Computed values

1. amorphous InGaZnO4 of low density (5.24 g/cm³), Zn atom (bonded to 5 O at 1.99 to 2.19 Å) (the higher in coupling of 2 such), defect-free, quenched sample 5: DFT (r2SCAN) (remark: such values missed their lab check; a learned potential made the glass) zinc-67 quadrupolar coupling C_Q 19.5 MHz, EFG asymmetry parameter η 0.73